Simulation summary

## wurtzite AlN with 12.5% Sr and 12.5% Ti on the cation sublattice, zero external stress, random alloy modelled by one Al<sub>36</sub>Sr<sub>6</sub>Ti<sub>6</sub>N<sub>48</sub> SQS
r2SCAN+rVV10 results
effective CN of N: 3.5
average bond length of N: 1.911 Å

## zb-Al<sub>0.67</sub>Sc<sub>0.33</sub>N:In with In on 16.7% of cation sites, zero external stress, random alloy modelled by one Al<sub>24</sub>Sc<sub>16</sub>In<sub>8</sub>N<sub>48</sub> SQS
r2SCAN+rVV10 results
effective CN of N: 3.8
average bond length of N: 1.988 Å

## zb-GaN:Mg,Ti with Mg on 25% and Ti on 25% of cation sites, zero external stress, random alloy modelled by one Ga<sub>24</sub>Mg<sub>12</sub>Ti<sub>12</sub>N<sub>48</sub> SQS
r2SCAN+rVV10 results
effective CN of N: 3.8
average bond length of N: 1.964 Å

## NaCl-type AlN with 4.17% Zn and 4.17% Zr substitution on the cation sublattice, zero external stress, random alloy modelled by one Al<sub>44</sub>Zn<sub>2</sub>Zr<sub>2</sub>N<sub>48</sub> SQS
r2SCAN+rVV10 results
effective CN of N: 5.9
average bond length of N: 2.036 Å

## rock salt GaN with Mg on 16.7% of the cation sites and Si on 16.7% of the cation sites, stress-free, one quasi-random Ga32Mg8Si8N48 cell
r2SCAN+rVV10 results
effective CN of N: 5.5
average bond length of N: 2.059 Å

## wurtzite AlN with Zn on 16.7% of the cation sites and Ta on 8.33% of the cation sites, stress-free, one quasi-random Al36Zn8Ta4N48 cell
r2SCAN+rVV10 results
effective CN of N: 3.9
average bond length of N: 1.913 Å

## zb-Al<sub>0.67</sub>Sc<sub>0.33</sub>N:In with In on 4.17% of cation sites, zero external stress, random alloy modelled by one Al<sub>30</sub>Sc<sub>16</sub>In<sub>2</sub>N<sub>48</sub> SQS
r2SCAN+rVV10 results
effective CN of N: 3.8
average bond length of N: 1.957 Å

## wurtzite AlN with Be on 16.7% of the cation sites and Ti on 16.7% of the cation sites, stress-free, one quasi-random Al32Be8Ti8N48 cell
r2SCAN+rVV10 results
effective CN of N: 3.9
average bond length of N: 1.878 Å

## Ga-doped wurtzite Al<sub>0.75</sub>Sc<sub>0.25</sub>N with Ga on 25% of cation sites, zero external stress, random alloy modelled by one Al<sub>24</sub>Sc<sub>12</sub>Ga<sub>12</sub>N<sub>48</sub> SQS
r2SCAN+rVV10 results
effective CN of N: 3.8
average bond length of N: 1.944 Å

## wurtzite AlN with 25% Sr and 25% Hf on the cation sublattice, zero external stress, random alloy modelled by one Al<sub>24</sub>Sr<sub>12</sub>Hf<sub>12</sub>N<sub>48</sub> SQS
r2SCAN+rVV10 results
effective CN of N: 3.0
average bond length of N: 1.961 Å

## zb-Al<sub>0.83</sub>Sc<sub>0.17</sub>N:La with La on 4.17% of cation sites, zero external stress, random alloy modelled by one Al<sub>38</sub>Sc<sub>8</sub>La<sub>2</sub>N<sub>48</sub> SQS
r2SCAN+rVV10 results
effective CN of N: 3.8
average bond length of N: 1.929 Å

## La-doped wurtzite Ga<sub>0.75</sub>Sc<sub>0.25</sub>N with La on 2.08% of cation sites, zero external stress, random alloy modelled by one Ga<sub>35</sub>Sc<sub>12</sub>LaN<sub>48</sub> SQS
r2SCAN+rVV10 results
effective CN of N: 3.9
average bond length of N: 1.983 Å